First-principles data

formula & case & functional & remark & result \\
\hline
isolated neutral Na–Cr atom pair & lowest electronic state found, relative to the separated-atom limit & scalar-relativistic r2SCAN & not checked against measurements & V(r = 1 Å) 57.01 eV; V(r = 1.1 Å) 37.33 eV; V(r = 1.2 Å) 24.64 eV; V(r = 1.3 Å) 16.17 eV; V(r = 1.4 Å) 10.79 eV; V(r = 1.5 Å) 7.336 eV \\
isolated neutral Ca–Rb atom pair & lowest electronic state found, relative to the separated-atom limit & scalar-relativistic CCSD(T) & not checked against measurements & V(r = 2.6 Å) 2.122 eV; V(r = 2.8 Å) 1.475 eV; V(r = 3 Å) 0.978 eV; V(r = 3.25 Å) 0.527 eV; V(r = 3.5 Å) 0.232 eV; V(r = 3.75 Å) 0.057 eV \\
an isolated pair of neutral Nb and Sn atoms & lowest electronic state found, relative to the separate atoms & scalar-relativistic Hartree-Fock & not checked against measurements & V(r = 2.4 Å) 0.348 eV \\
isolated neutral Ne–Ge atom pair & lowest electronic state found, relative to the separated-atom limit & scalar-relativistic Hartree-Fock & not checked against measurements & V(r = 1.6 Å) 3.690 eV; V(r = 1.8 Å) 1.856 eV; V(r = 2 Å) 0.970 eV; V(r = 2.2 Å) 0.512 eV; V(r = 2.4 Å) 0.268 eV; V(r = 2.6 Å) 0.139 eV \\
isolated neutral Zn–I atom pair & lowest electronic state found, relative to the separated-atom limit & scalar-relativistic r2SCAN & not checked against measurements & V(r = 0.7 Å) 752.0 eV; V(r = 0.8 Å) 456.6 eV; V(r = 0.9 Å) 277.2 eV; V(r = 1 Å) 170.2 eV; V(r = 1.1 Å) 106.7 eV; V(r = 1.2 Å) 68.24 eV \\
isolated neutral C–Bi atom pair & lowest electronic state found, relative to the separated-atom limit & scalar-relativistic ωB97M-V & not checked against measurements; lacks spin-orbit coupling, which matters here & V(r = 0.8 Å) 170.0 eV; V(r = 0.9 Å) 106.5 eV; V(r = 1 Å) 67.48 eV; V(r = 1.1 Å) 42.43 eV; V(r = 1.2 Å) 25.93 eV; V(r = 1.3 Å) 14.97 eV \\
an isolated pair of neutral Cu and Sn atoms & lowest electronic state found, relative to the separate atoms & scalar-relativistic LDA & not checked against measurements & V(r = 1.3 Å) 37.11 eV; V(r = 1.4 Å) 22.71 eV; V(r = 1.5 Å) 13.43 eV; V(r = 1.6 Å) 7.319 eV; V(r = 1.8 Å) 0.810 eV; V(r = 2 Å) -1.836 eV \\
isolated neutral Br–Cd atom pair & lowest electronic state found, relative to the separated-atom limit & scalar-relativistic LDA & not checked against measurements & V(r = 0.7 Å) 819.7 eV; V(r = 0.8 Å) 502.6 eV; V(r = 0.9 Å) 306.4 eV; V(r = 1 Å) 188.2 eV; V(r = 1.1 Å) 118.0 eV; V(r = 1.2 Å) 75.27 eV \\